compound	space group	theory	result
Sn₄Ir₃RhBa₂	P4̄m2	r2SCAN	per-atom electron population of the occupied Ba(5p) states 6.0; centroid of the occupied Ba 5p PDOS (EF = 0) -13.27 eV; per-atom electron population of the occupied Rh(4d) states 8.6; centroid of the occupied Rh 4d PDOS (EF = 0) -2.34 eV; per-atom electron population of the occupied Ir(5d) states 8.3; centroid of the occupied Ir 5d PDOS (EF = 0) -2.39 eV
Zn₂PdSrGe	Imm2	r2SCAN	per-atom electron population of the occupied Ge(4p) states 3.8; centroid of the occupied Ge 4p PDOS (EF = 0) -2.68 eV
Nb₂Se₂IBr	Imm2	r²SCAN+rVV10	per-atom electron population of the occupied Nb(4d) states 4.1; normalized first moment of the occupied Nb 4d projected density of states about the VBM -2.59 eV; per-atom electron population of the occupied Se(4p) states 4.3; normalized first moment of the occupied Se 4p projected density of states about the VBM -3.36 eV; per-atom electron population of the occupied I(5p) states 5.2; normalized first moment of the occupied I 5p projected density of states about the VBM -3.17 eV
Ga₂Ni₂YLa	P3̄m1	r2SCAN	per-atom electron population of the occupied La(5d) states 2.1; centroid of the occupied La 5d PDOS (EF = 0) -2.17 eV; per-atom electron population of the occupied La(4f) states 0.2; centroid of the occupied La 4f PDOS (EF = 0) -1.35 eV; per-atom electron population of the occupied Y(4d) states 2.1; centroid of the occupied Y 4d PDOS (EF = 0) -2.50 eV
SnYOSe₂	P4/nmm	r²SCAN+rVV10	per-atom electron population of the occupied Y(4d) states 1.3; centroid of the occupied Y 4d PDOS (EF = 0) -3.55 eV; per-atom electron population of the occupied Sn(5s) states 1.5; centroid of the occupied Sn 5s PDOS (EF = 0) -6.95 eV; per-atom electron population of the occupied Sn(5p) states 1.6; centroid of the occupied Sn 5p PDOS (EF = 0) -3.49 eV
EuRb₄Br₆	R3̄c	r²SCAN+rVV10	per-atom electron population of the occupied Rb(4p) states 6.0; normalized first moment of the occupied Rb 4p projected density of states about the VBM -12.72 eV; per-atom electron population of the occupied Eu(5d) states 1.3; per-atom electron population of the occupied Eu(4f) states 7.0; normalized first moment of the occupied Eu 4f projected density of states about the VBM -0.04 eV; per-atom electron population of the occupied Br(4p) states 5.6
Fe₂ScGe₂	Pbcm	r2SCAN	per-atom electron population of the occupied Sc(3d) states 2.0; normalized first moment of the occupied Sc 3d projected density of states about the VBM -2.39 eV; per-atom electron population of the occupied Fe(3d) states 6.9; normalized first moment of the occupied Fe 3d projected density of states about the VBM -2.40 eV; per-atom electron population of the occupied Ge(4s) states 1.4; normalized first moment of the occupied Ge 4s projected density of states about the VBM -9.52 eV
Sn₂GaSr₈	C2/m	r2SCAN	per-atom electron population of the occupied Sn(5p) states 4.4; centroid of the occupied Sn 5p PDOS (EF = 0) -1.66 eV
GaCs₃Ge₂O₇	C2/c	r2SCAN	per-atom electron population of the occupied Ge(4s) states 0.6; normalized first moment of the occupied Ge 4s projected density of states about the VBM -6.89 eV; per-atom electron population of the occupied Ge(4p) states 1.0; normalized first moment of the occupied Ge 4p projected density of states about the VBM -3.66 eV; per-atom electron population of the occupied O(2p) states 5.1; normalized first moment of the occupied O 2p projected density of states about the VBM -1.87 eV
ilmenite-type manganese metastannate	-	r²SCAN+U	per-atom electron population of the occupied Mn(3d) states 5.2; normalized first moment of the occupied Mn 3d projected density of states about the VBM -2.23 eV; per-atom electron population of the occupied Sn(5s) states 0.6; normalized first moment of the occupied Sn 5s projected density of states about the VBM -7.35 eV; per-atom electron population of the occupied Sn(5p) states 0.9; normalized first moment of the occupied Sn 5p projected density of states about the VBM -4.85 eV
Ba2Cd3In	Cm	r2SCAN	per-atom electron population of the occupied Ba(5p) states 6.0; centroid of the occupied Ba 5p PDOS (EF = 0) -14.12 eV; per-atom electron population of the occupied Cd(4d) states 10; centroid of the occupied Cd 4d PDOS (EF = 0) -8.96 eV; per-atom electron population of the occupied In(5s) states 1.7; centroid of the occupied In 5s PDOS (EF = 0) -5.08 eV
C10H15N5O2	P-1	r²SCAN+rVV10	per-atom electron population of the occupied N(2p) states 3.1; normalized first moment of the occupied N 2p projected density of states about the VBM -4.98 eV
TiPaRhO₆	P4₂nm	r2SCAN	per-atom electron population of the occupied Ti(3d) states 1.9; normalized first moment of the occupied Ti 3d projected density of states about the VBM -4.20 eV; per-atom electron population of the occupied O(2p) states 4.7; normalized first moment of the occupied O 2p projected density of states about the VBM -3.69 eV
Y5PSe5	C2/m	r²SCAN+rVV10	per-atom electron population of the occupied Y(4d) states 2.0; per-atom electron population of the occupied P(3p) states 4.0; centroid of the occupied P 3p PDOS (EF = 0) -3.47 eV; per-atom electron population of the occupied Se(4p) states 4.7; centroid of the occupied Se 4p PDOS (EF = 0) -4.23 eV
Bi₆PtRh	C2/m	r²SCAN+rVV10	per-atom electron population of the occupied Bi(6p) states 3.1; centroid of the occupied Bi 6p PDOS (EF = 0) -3.10 eV
Sr2BiFeO6	Fm-3m	r²SCAN+U	per-atom electron population of the occupied Bi(6s) states 0.9; normalized first moment of the occupied Bi 6s projected density of states about the VBM -9.78 eV; per-atom electron population of the occupied Bi(6p) states 1.1; normalized first moment of the occupied Bi 6p projected density of states about the VBM -5.01 eV; per-atom electron population of the occupied Fe(3d) states 5.6; normalized first moment of the occupied Fe 3d projected density of states about the VBM -6.12 eV
GaInPd	Pnma	r2SCAN	per-atom electron population of the occupied Pd(4d) states 9.3; centroid of the occupied Pd 4d PDOS (EF = 0) -3.84 eV; per-atom electron population of the occupied In(5s) states 1.1; centroid of the occupied In 5s PDOS (EF = 0) -5.64 eV; per-atom electron population of the occupied In(5p) states 1.8; centroid of the occupied In 5p PDOS (EF = 0) -3.98 eV
Hf₄GePN₂	P6̄m2	r2SCAN	per-atom electron population of the occupied Hf(5d) states 2.8; centroid of the occupied Hf 5d PDOS (EF = 0) -3.69 eV; per-atom electron population of the occupied Ge(4s) states 1.4; centroid of the occupied Ge 4s PDOS (EF = 0) -9.12 eV; per-atom electron population of the occupied Ge(4p) states 2.9; centroid of the occupied Ge 4p PDOS (EF = 0) -3.27 eV
TaSe₂I₂	C2/m	r²SCAN+rVV10	per-atom electron population of the occupied Ta(5d) states 3.9; per-atom electron population of the occupied Se(4p) states 4.1; normalized first moment of the occupied Se 4p projected density of states about the VBM -3.89 eV; per-atom electron population of the occupied I(5p) states 5.2; normalized first moment of the occupied I 5p projected density of states about the VBM -2.71 eV
Zn₂Ru₂Ge	P4/mbm	r2SCAN	per-atom electron population of the occupied Ru(4d) states 7.8; centroid of the occupied Ru 4d PDOS (EF = 0) -2.21 eV; per-atom electron population of the occupied Zn(3d) states 10; centroid of the occupied Zn 3d PDOS (EF = 0) -7.01 eV; per-atom electron population of the occupied Ge(4s) states 1.4; centroid of the occupied Ge 4s PDOS (EF = 0) -9.26 eV
TaNpCe₂N₆	P2₁/c	r2SCAN	per-atom electron population of the occupied Np(5f) states 3.7; centroid of the occupied Np 5f PDOS (EF = 0) -2.10 eV; per-atom electron population of the occupied Ta(5d) states 2.5; centroid of the occupied Ta 5d PDOS (EF = 0) -4.31 eV; per-atom electron population of the occupied N(2p) states 3.8; centroid of the occupied N 2p PDOS (EF = 0) -3.22 eV
Pd₂NiSc₃	P3̄m1	r2SCAN	per-atom electron population of the occupied Sc(3d) states 1.8; centroid of the occupied Sc 3d PDOS (EF = 0) -2.36 eV; per-atom electron population of the occupied Ni(3d) states 8.9; centroid of the occupied Ni 3d PDOS (EF = 0) -1.92 eV; per-atom electron population of the occupied Pd(4d) states 9.3; centroid of the occupied Pd 4d PDOS (EF = 0) -3.84 eV
Nb4SiC2As	P-6m2	r2SCAN	per-atom electron population of the occupied Nb(4d) states 4.1; centroid of the occupied Nb 4d PDOS (EF = 0) -3.56 eV; per-atom electron population of the occupied Si(3p) states 2.8; centroid of the occupied Si 3p PDOS (EF = 0) -3.07 eV; per-atom electron population of the occupied C(2p) states 3.2; centroid of the occupied C 2p PDOS (EF = 0) -4.62 eV
GaInMg₂	P4/mmm	r2SCAN	per-atom electron population of the occupied Ga(4p) states 2.8; centroid of the occupied Ga 4p PDOS (EF = 0) -2.90 eV
Nb₃LaO₉	P2₁/m	r2SCAN	per-atom electron population of the occupied La(5d) states 1.0; normalized first moment of the occupied La 5d projected density of states about the VBM -2.59 eV; per-atom electron population of the occupied La(4f) states 0.2; normalized first moment of the occupied La 4f projected density of states about the VBM -1.57 eV; per-atom electron population of the occupied Nb(4d) states 2.5; normalized first moment of the occupied Nb 4d projected density of states about the VBM -3.39 eV
Pd₂Rh₂Ca₃As₄	P3̄m1	r2SCAN	per-atom electron population of the occupied Rh(4d) states 8.4; centroid of the occupied Rh 4d PDOS (EF = 0) -2.63 eV; per-atom electron population of the occupied Pd(4d) states 9.4; centroid of the occupied Pd 4d PDOS (EF = 0) -3.23 eV; per-atom electron population of the occupied As(4s) states 1.7; centroid of the occupied As 4s PDOS (EF = 0) -11.42 eV
PdBa₂Ge₂	C2/m	r2SCAN	per-atom electron population of the occupied Ge(4p) states 3.4; centroid of the occupied Ge 4p PDOS (EF = 0) -1.92 eV
Sn₂Ni₃As₂	R3̄m	r2SCAN	per-atom electron population of the occupied As(4s) states 1.7; centroid of the occupied As 4s PDOS (EF = 0) -11.11 eV; per-atom electron population of the occupied As(4p) states 3.6; centroid of the occupied As 4p PDOS (EF = 0) -3.62 eV
Co₂Mo	Cmcm	r2SCAN	per-atom electron population of the occupied Mo(4d) states 5.4; centroid of the occupied Mo 4d PDOS (EF = 0) -2.99 eV; per-atom electron population of the occupied Co(3d) states 7.7; centroid of the occupied Co 3d PDOS (EF = 0) -2.46 eV
Rb₂PdN₂O₄Cl₂	Cmce	r2SCAN	per-atom electron population of the occupied Rb(4p) states 6.0; normalized first moment of the occupied Rb 4p projected density of states about the VBM -10.08 eV; per-atom electron population of the occupied Pd(4d) states 8.7; normalized first moment of the occupied Pd 4d projected density of states about the VBM -2.11 eV; per-atom electron population of the occupied N(2p) states 2.4; normalized first moment of the occupied N 2p projected density of states about the VBM -8.03 eV
AgSr₅	C2/m	r2SCAN	per-atom electron population of the occupied Ag(4d) states 9.9; centroid of the occupied Ag 4d PDOS (EF = 0) -4.88 eV
Hf4MoZn3	P4/mmm	r2SCAN	per-atom electron population of the occupied Hf(5d) states 3.4; centroid of the occupied Hf 5d PDOS (EF = 0) -1.82 eV; per-atom electron population of the occupied Mo(4d) states 5.5; centroid of the occupied Mo 4d PDOS (EF = 0) -1.61 eV; per-atom electron population of the occupied Zn(3d) states 9.9; centroid of the occupied Zn 3d PDOS (EF = 0) -7.24 eV